Calculated properties

Crystal & Symmetry & Functional & Result \\
\hline
NbPd$_4$Pt & Cmmm & DFT-r2SCAN & shortest Nb–Pd bond length 2.73 Å; shortest Pd–Pt bond length 2.74 Å \\
Cs4OI2 & I4/mmm & r2SCAN+rVV10 & calculated bandgap 1.2 eV \\
BaInSr$_2$ & Immm & DFT-r2SCAN & mean Bader effective charge Q$_B$ of Ba 0.96 e; mean Bader effective charge Q$_B$ of Sr 0.62 e; mean Bader effective charge Q$_B$ of In -2.18 e \\
Zr4CoSi & I422 & DFT-r2SCAN & Zr 4d PDOS at E$_F$ (states/eV/Zr atom) 0.77; Co 3d PDOS at E$_F$ (states/eV/Co atom) 0.45; Si 3p PDOS at E$_F$ (states/eV/Si atom) 0.10 \\
Co$_2$In$_5$Y$_4$ & P2/m & DFT-r2SCAN & magnetisation μ$_{0M}$ 0.056 T; spin polarization at E$_F$ -9 % \\
LaSr$_7$ & Fm-3m & DFT-r2SCAN & electronic density of states at the Fermi level N(E$_F$) 0.83 per eV per atom \\
AgS$_7$SiY$_3$ & P6$_3$ & DFT-r2SCAN & stiffness coefficient c$_{11}$ 120 GPa; stiffness coefficient c$_{12}$ 41.3 GPa; stiffness coefficient c$_{13}$ 55.3 GPa; stiffness coefficient c$_{33}$ 109 GPa; stiffness coefficient c$_{44}$ 36.9 GPa \\
Ba$_4$SnTe$_5$ & I4 & r2SCAN+rVV10 shifted to the HSE06 gap & calculated energy difference ΔE (absorption onset minus band gap) 0.30 eV; optical absorption edge at 10 μm⁻¹ (direct transitions only) 2.65 eV; α$_{direct}$ at λ = 589 nm 0.00 per μm; ideal PCE at 0.5 μm absorber thickness (direct transitions only) 9.8 % \\